amorphous SiO2 with a free OH density of 1.4 nm⁻², etch step (*O)3SiF + HF(g) + HF(g) → (*O)2SiF2 + *OH + HF(g) (HF breaking the Si-O back bond, with a second HF as the proton's relay), attack on the 1.65 Å bond of the Si with pre-reaction bonds to F (1.58 Å) and O (1.63, 1.63, 1.65 Å), in a cell of 1.45 nm² by r²SCAN+rVV10 (remark: this method missed its lab check on barriers; a lower path may exist; one patch of a glass that a learned potential made; one site of one small amorphous model; other bonds change too; the surface is metastable, as it has a lower form) -> transition-state energy relative to the separated reactants 0.15 eV, Ea,rev (from adsorbed products) 2.78 eV